DFT results

RPBE on r2SCAN geometries run on Ge on Ti's site in amorphous Ti42C17N41, mean over sites (remark: not checked against measurements; a learned potential made the glass; some hops end in hardly any well; sites were chosen for an easy hop of the host's atom) finished: barrier to jump into a neighbouring Ti vacancy = 0.93 eV
DFT-r2SCAN run on Rh_Ti substitutional defect in amorphous Ti₄₂Si₈N₅₀, mean value over the sites sampled (remark: not checked against measurements; a learned potential made the glass; some hops don't start from their lowest state; sites were chosen for an easy hop of the host's atom) finished: barrier to jump into a neighbouring Ti vacancy = 1.04 eV
RPBE on r2SCAN geometries run on Al_Ti substitutional defect in amorphous TiB₂, mean value over the sites sampled (remark: not checked against measurements; a learned potential made the glass; other atoms move most in some hops; some hops end in hardly any well; sites were chosen for an easy hop of the host's atom) finished: barrier to jump into a neighbouring Ti vacancy = 0.81 eV, vacancy-assisted diffusion activation energy measured from the Ti self-diffusion value (difference of migration barriers, less the binding to the vacancy) = -0.97 eV
DFT-r2SCAN run on Ru_Ti substitutional defect in amorphous TiB₂, mean value over the sites sampled (remark: not checked against measurements; a learned potential made the glass; sites were chosen for an easy hop of the host's atom) finished: barrier to jump into a neighbouring Ti vacancy = 1.66 eV